First-principles data

r²SCAN with hybrid band edges run on amorphous Ga0.7Si0.3O1.65 on GaN (remark: a learned potential made the glass; this method failed a lab check: barrier for electrons) finished: electron barrier = 1.50 eV
r²SCAN+rVV10 with HSE06 band edges run on hexagonal PtSb (101̄0) contact to tetragonal KN₃ (112) (remark: this method failed a lab check: a barrier's change between two metals on one substrate) finished: electron barrier = 4.36 eV, hole barrier = 1.16 eV
r²SCAN+rVV10 with HSE06 band edges run on cubic CoSi (110) contact to cubic CsAu (110) (remark: this method failed a lab check: a barrier's change between two metals on one substrate) finished: electron barrier = 0.55 eV, hole barrier = 0.52 eV
hybrid DFT (HSE06) run on Se in place of Si at the interface of C49-TiSi2(131) on Si(111), 1.3×10¹⁴ per cm² (remark: a nearly equal site gives another shift; an idealized interface; the same calculation in r2SCAN failed its lab check) finished: electron barrier = 0.42 eV, hole barrier = 0.73 eV